According to vdW-DF-cx, a (010) slab of monoclinic ZnCd₄S₃Se₂ (Cm) (8.2 Å thick film) (remark: doubtful: it includes the strain energy of another functional's geometry) has a surface formation energy of 0.51 J/m^2.
According to rVV10, a neutral sulfur vacancy (site 3 of 5) in trigonal MoW₂S₅Te (P3m1) (36-atom supercell) (remark: doubtful) has a net spin magnetic moment per cell of 0.112 Bohr magnetons and a highest spin moment of any atom of 0.027 Bohr magnetons.
According to MVS, the (100) surface of HgS (Pmn21) (15.3 Å film) has an ionisation energy of 5.98 eV. Measurements on HgS (phase not stated) find an ionisation energy of 5.9 eV (photoelectric threshold).
At the r2SCAN level, a (11-20) slab of rhombohedral Zr₃N₂ (R3m) (8.0 Å thick film) shows an electron work function of 3.26 eV.
According to revTPSS, orthorhombic Ti₂GeO₆ (C222) has a harmonic mean of the directional hole effective masses of 2.320 m_0 and a largest normal-mode wavenumber at the simulation cell's Brillouin-zone center of 1000 cm⁻¹.
According to HSE06, orthorhombic CdPb₄S₅ (Immm) has a theoretical bandgap of 1.06 eV.
According to LDA, the (010) surface of TiW3 (Immm) (6.6 Å film) has an electron work function of 5.01 eV.
According to r²SCAN+rVV10, tetragonal Ni₂La₂GeSi (P4mm) has a density of states within about 0.4 eV of the Fermi energy of 0.735 states/eV per atom.
At the r²SCAN+D3(BJ) level, a chlorine substitutional on sulfur (site 7 of 8) in trigonal Sn₃TiS₈ (P3m1) (1 of 24 replaced) shows a theoretical energy gap between occupied and unoccupied states of 0.000 eV.
At the r2SCAN level, Fe substituting for Rh (site 1 of 2) in MoRh2 (Pnma) (1 in 16) shows a density of states within about 0.4 eV of the Fermi energy of 0.647 states/eV per atom.
According to PBEsol, a (11-20) slab of trigonal ZnHgBe₂Te₄ (P3m1) (10.4 Å thick film) has an E_vac − E_CBM of 3.60 eV.
At the PBEsol level, rhombohedral CdSbO₃ (R3) shows a B0 of 118 GPa.
At the PBEsol level, tetragonal Al₂AgNi (P4/mmm) shows a B0 of 134 GPa.
According to r²SCAN+D3(BJ)-ATM, a neutral selenium vacancy in tetragonal Rb₂SeF₄Br₂ (I4/mmm) (36-atom simulation cell, with respect to the elemental phases) has a formation enthalpy of 3.72 eV.
At the GAM level, a (110) slab of tetragonal Zn₃Cu₂Nb (P4/mmm) (4.0 Å thick film) (remark: doubtful: it includes the strain energy of another functional's geometry) shows a surface formation energy of 1.56 J/m^2.
According to DD-r²SCANH, monoclinic Bi₂SrO₄ (C2/m) has a theoretical widest band gap in the vicinity of the Fermi level of 4.739 eV and a theoretical energy gap between occupied and unoccupied states of 4.739 eV.
At the WC level, a neutral S vacancy (3-fold site) in Sr2SiS4 (Ama2) (28-atom cell, from the pure elements) (remark: doubtful: it includes the strain energy of another functional's geometry) shows a formation enthalpy of 2.95 eV.
At the MACE-MPA-0 (machine-learned potential) level, a neutral scandium vacancy in tetragonal Au₂IrSc (P4/mmm) (32-atom simulation cell, with respect to the elemental phases) shows a formation enthalpy of 3.55 eV.
At the PBEsol level, a (001) slab of tetragonal Cu₈Cr (I4/mmm) (5.4 Å thick film) shows an electron work function of 4.64 eV.
According to HSEsol, the (001) surface of V2Al3 (P4132) (8.3 Å film) has a theoretical bandgap of 0.00 eV.
According to rev-vdW-DF2, triclinic NbSe₂Cl₂ (P-1) has a harmonic mean of the directional hole effective masses of 1.981 m_0.
At the LDA level, a tellurium substitutional on sulfur (next to 2 Ag and 2 As) in monoclinic Ag₂AsS₃ (Cm) (1 of 15 replaced) (remark: doubtful: it includes the strain energy of another functional's geometry) shows an energy of substitution of 0.64 eV.
According to optB88-vdW, chalcopyrite SnZnAs₂ has a theoretical energy gap between occupied and unoccupied states of 0.021 eV.
According to r²SCAN+D4, a (010) slab of monoclinic Sr₄BaO₅ (C2/m) (5.5 Å thick film) has a theoretical smallest valence-to-conduction band gap at the same k-point of 1.518 eV.
At the r2SCAN level, VReCoPt (P2/m) shows a ρ_calc of 15.57 g cm⁻³, an average nearest-neighbour interatomic distance of 2.590 angstrom and an average distance from Re to its 12 nearest neighbors of 2.649 angstrom.
According to HSE03, orthorhombic Ni₂La₃N₃SbP (Cmcm) has a V/N of 16.9 Å3/atom.
At the HSE06 level, a (0001) slab of trigonal In₇Mg₂ (P-31m) (14.4 Å thick film) shows an electron work function of 4.07 eV.
According to r²SCAN+D3(BJ), the (100) surface of Ag2SnS2Se (Cmc21) (12.2 Å film) has an E_vac − E_CBM of 4.39 eV.
According to SCAN+rVV10, a nickel substitutional on aluminum in hexagonal Al₂Pt₄ScY (P-6m2) (1 of 8 replaced) has a density of states within about 0.4 eV of the Fermi energy of 0.494 states/eV per atom.
At the MACE-MPA-0 (machine-learned potential) level, cubic Rh₄Fe₁₆MoCr₃ (P-43m) shows a G_VRH of 104.6 GPa, a Hill Young's modulus EH of 264.1 GPa, a largest normal-mode wavenumber at the simulation cell's Brillouin-zone center of 307.1 cm⁻¹, a mixing energy relative to CrFe₄Rh and MoFe₄Rh in the F-43m structure of 0.917 meV per atom, a Poisson's ratio (Voigt–Reuss–Hill average) of 0.263 and a longitudinal sound velocity vl (polycrystalline) of 6.053 km s⁻¹.
At the rev-vdW-DF2 level, MoSSe (Pnnm) shows a median energy of optical transitions of 3.614 eV.
According to MACE-MPA-0 (machine-learned potential), orthorhombic ZnFe₅ (Cmmm) has a lowest Γ-point phonon frequency excluding acoustic modes (imaginary reported as negative) of 96.49 cm⁻¹.